[r²SCAN+rVV10] pristine monoclinic ZrO2(-111), surface O atom (bonded to 2 Zr, and to Hf of the adsorbate; 0.1 Å above the adsorbate-free surface's top heavy atom) beside intact adsorbed HfCl4, θ = 0.75 nm⁻² (remark: partly dissociated, with a bond stretched by over 18%): shortest O-Zr bond distance = 2.16 Å, largest bond length d(O–Zr) = 2.24 Å, length of the O-Hf bond to the adsorbed species = 1.99 Å